HSE06 hybrid DFT predicts that the (010) surface of Sr2UCu2S5 (C2/m) (7.8 Å film) has a calculated band-gap energy of 0.77 eV.

optB88-vdW predicts that the rhombohedral IrPt(10-11) surface (R-3m) (t_film = 7.1 Å) has a calculated band-gap energy of 0.00 eV.

HSE06 hybrid DFT gives monoclinic La2PdSn4 (Pm) a calculated band-gap energy of 0.00 eV.

TM predicts that the cubic MoPd12(001) surface (Im-3) (t_film = 3.7 Å) has a calculated band-gap energy of 0.00 eV.

LC-ωPBE predicts that Nb2O5 (P-1) has a calculated band-gap energy of 9.11 eV. In the lab, Nb2O5 (U3O8 type) shows a band gap of 3.3 eV.

rVV10 predicts that VHf2Se2S4 (C2/m) has a calculated band-gap energy of 0.00 eV.

HSE06 hybrid DFT predicts that WInO4 (Cmmm) has a calculated band-gap energy of 0.00 eV.

M08-SO predicts that tetragonal Cu2TlAlS4 (I-4) has a calculated band-gap energy of 3.46 eV.

HSE06 hybrid DFT gives orthorhombic YSO (Cmce) a calculated band-gap energy of 2.16 eV.

HSE06 hybrid DFT gives monoclinic TiTa5 (P21/m) a calculated band-gap energy of 0.00 eV.

HSEsol predicts that the monoclinic MgAg8Sn2(001) surface (C2/m) (t_film = 12.7 Å) has a calculated band-gap energy of 0.00 eV.

HSE12s gives the monoclinic Pt2Pd5(001) surface (C2/m) (t_film = 12.2 Å) a calculated band-gap energy of 0.00 eV.

HISS gives rhombohedral ordered Sn0.2Ge0.8S0.4Se0.6 (R3m) a calculated band-gap energy of 0.40 eV.

HSE06 hybrid DFT predicts that orthorhombic Ga2AlP3 (C222) has a calculated band-gap energy of 2.31 eV.

r²SCAN+D4 predicts that SrCaCu2O4 (I4/mmm) has a calculated band-gap energy of 0.00 eV.

HSE06 hybrid DFT gives the orthorhombic YNiIn2(001) surface (Cmcm) (t_film = 10.9 Å) a calculated band-gap energy of 0.00 eV.

HSE06 hybrid DFT predicts that the rhombohedral Pt2AgCu4(11-20) surface (R3m) (t_film = 5.4 Å) has a calculated band-gap energy of 0.00 eV.

HSE06 hybrid DFT gives the orthorhombic ordered Cd0.8Hg0.2S0.6Se0.4(100) surface (Imm2) (t_film = 8.4 Å) a calculated band-gap energy of 2.23 eV.

HSE06 hybrid DFT predicts that the trigonal BaTiV2O8(10-10) surface (P-3m1) (t_film = 14.3 Å) has a calculated band-gap energy of 3.88 eV.

r2SCAN meta-GGA gives NdTeCl (P4/nmm) a calculated band-gap energy of 0.27 eV.

r²SCAN+SOC predicts that the tetragonal Y2Pd2In(100) surface (P4/mbm) (t_film = 3.8 Å) has a calculated band-gap energy of 0.00 eV.

mBEEF gives cubic Cs2HgF6 (Fm-3m) a calculated band-gap energy of 0.00 eV.

HSE06 hybrid DFT gives monoclinic LiCaGaN2 (P21/c) a calculated band-gap energy of 3.52 eV.

DFT (PBEsol) predicts that monoclinic Si8GeCSn6 (Cm) has a calculated band-gap energy of 0.00 eV.